DFT results

Formula; Space group; Theory; Result
tetragonal La5Si2Bi; I4/mcm, no. 140; DFT-r2SCAN; "bismuth 6s occupation number per atom 1.6; mean energy of the filled bismuth 6s states measured from the Fermi level -10.97 eV; bismuth 6p occupation number per atom 3.6; mean energy of the filled bismuth 6p states measured from the Fermi level -2.59 eV"
CsRbBr2; P4/mmm; r2SCAN+rVV10; volume per atom 36 Å³/atom
monoclinic GaPbF5; C2/c, no. 15; DFT-HSE06; computed E_gap 6.3 eV
CsGaNpBr6; P312; r2SCAN+U; "NN Np–Br separation 2.78 Å; NN Ga–Br separation 3.08 Å; NN Cs–Br separation 3.65 Å"
trigonal YRb3Sb2O6; P-3m1, no. 164; DFT-HSE06; computed E_gap 3.9 eV
tetragonal LaCa2GeN; P4/mmm, no. 123; DFT-r2SCAN; "ε_1 at 633 nm 10; imaginary part of the dielectric function at 633 nm 8.3"
orthorhombic Ga4AgSc; Immm, no. 71; DFT-r2SCAN; ΔH_f -0.3 eV/atom
orthorhombic ZnY2Te4; Pnma, no. 62; r2SCAN + SOC; "valence-band spin splitting Δ_v 0.00 meV; VB spin-splitting coefficient α 0.00 eV Å; CB spin splitting 0.00 meV; coefficient α of the linear-in-k spin splitting in the conduction band 0.00 eV Å"